Simulation summary

compound, theory, remark, frozen-ion A/C of the interface [m²/F], clamped-ion equivalent oxide thickness change ΔEOT [Å]
LaOF(101) on top of Mo(110), r2SCAN+rVV10, an idealized interface; this method failed its lab check, -1.9, -0.7
MgAl2O4(100) on top of Fe(100), r2SCAN+rVV10, an idealized interface; this method failed its lab check, 0.5, 0.2
ferroelectric orthorhombic ZrO2(110) on top of Fe(110), r2SCAN+rVV10, an idealized interface; this method failed its lab check, -1.0, -0.4
R-3c Ga2O3(0001) on Fm-3m Au(111), r2SCAN+rVV10, an idealized interface; this method failed its lab check, -1.9, -0.7
ScAl3N4(010) on top of Pt(111), r2SCAN+rVV10, an idealized interface; this method failed its lab check, -1.1, -0.4
MgO(100) on top of graphene, r2SCAN+rVV10, an idealized interface; this method failed its lab check, 8.7, 3.0
MgAl2O4(100) on top of Ni(100), r2SCAN+rVV10, an idealized interface; this method failed its lab check, 0.2, 0.1
c-BN(110) on top of Au(110), r2SCAN+rVV10, an idealized interface; this method failed its lab check, -0.4, -0.1
LaOF(100) on top of single-layer MoSe2, r2SCAN+rVV10, an idealized interface; this method failed its lab check, 6.7, 2.3
Pnma LaLuO3(001) on Pm-3m RuAl(110), r2SCAN+rVV10, an idealized interface; this method failed its lab check, -0.5, -0.2
Lu2O3(110) on top of NiSi2(110), r2SCAN+rVV10, carriers leaked into the film; an idealized interface; this method failed its lab check, 2.2, 0.7
Pnma SrHfO3(001) on Fm-3m Ni(110), r2SCAN+rVV10, an idealized interface; this method failed its lab check, -1.3, -0.4
"a-SiO2 on top of 3C-SiC(001), slab 3 of 3", r2SCAN+rVV10, an idealized interface; not checked against measurements, 10.1, 3.5
P4/nmm LaOCl(001) on P-6m2 WN(10-10), r2SCAN+rVV10, an idealized interface; this method failed its lab check, 7.0, 2.4
Pnma LaLuO3(001) on Fm-3m Ni(110), r2SCAN+rVV10, an idealized interface; this method failed its lab check, -0.9, -0.3
trigonal GeO2(10-10) on top of Ta(110), r2SCAN+rVV10, an idealized interface; this method failed its lab check, -5.1, -1.7
cubic HfO2(111) (distorted by relaxation) on top of single-layer InSe, r2SCAN+rVV10, an idealized interface; this method failed its lab check, 9.4, 3.2
SrHfO3(010) on top of RuAl(100), r2SCAN+rVV10, an idealized interface; this method failed its lab check, -1.9, -0.7
YF3(010) on top of WSi2(101), r2SCAN+rVV10, an idealized interface; this method failed its lab check, 8.0, 2.8
AlGaN2(110) on top of Fe(110), r2SCAN+rVV10, an idealized interface; this method failed its lab check, -1.7, -0.6
Pbca HfO2(010) on Fm-3m HfN(100), r2SCAN+rVV10, an idealized interface; this method failed its lab check, 0.9, 0.3
ScAlN2(010) on top of Rh(100), r2SCAN+rVV10, an idealized interface; this method failed its lab check, -1.4, -0.5
CaZrO3(001) on top of NiAl(110), r2SCAN+rVV10, an idealized interface; this method failed its lab check, 0.9, 0.3
MgO(100) on top of RuAl(100), r2SCAN+rVV10, an idealized interface; this method failed its lab check, -0.6, -0.2